DFT results

one Ag atom inserted into an a-C:H network containing 36% hydrogen (q = 0, ensemble mean over amorphous models, lowest-energy site in each) was studied in r²SCAN (remark: this method missed its lab check; the glass is a bond-switching model; charge or spin leaves the guest in some cells), where its nearest-neighbor distance of Ag equals 1.88 Å.

Ag interstitial in a-Al2O3 (q = +2, ensemble mean over amorphous models, lowest-energy site in each) was studied in r²SCAN (remark: this method missed its lab check; a learned potential made the glass), where its nearest-neighbor distance of Ag equals 2.12 Å.

Within r²SCAN, an extra silver atom in CH2-bridged organosilicate glass (SiCOH) with a CH2 bridge fraction of 0.25 (q = +1, ensemble mean over amorphous models, lowest-energy site in each) (remark: this method missed its lab check; the glass is a bond-switching model) is found to have a nearest-neighbor distance of Ag of 2.36 Å.